Crystal	Symmetry	Case	Theory	Remark	Result
diamond-cubic germanium	Fd-3m, cubic	substitutional nitrogen dopant, at the measured lattice, charge -1, atom: Ge with 3 Ge at 2.46 to 2.47 Å and 1 N at 3.05 Å, 3.1 Å from the defect	r²SCAN ΔSCF	such values missed their lab check; one k-point can split like atoms by about 0.3 eV	Ge 2p core-level shift (CLS) referenced to the ideal bulk crystal -1.07 eV; initial-state contribution to the Ge 2p core-level shift relative to the perfect crystal -1.02 eV; final-state term of the Ge 2p CLS (referenced to the defect-free bulk) -0.05 eV
rutile GeO2	P42/mnm	vacancy of O, charge +2, atom: Ge with 5 O at 1.77 to 1.87 Å, 2.1 Å from the defect	PBEsol ΔSCF on r²SCAN geometries	such values missed their lab check	Ge 2p core-level shift (CLS) referenced to the ideal bulk crystal 0.99 eV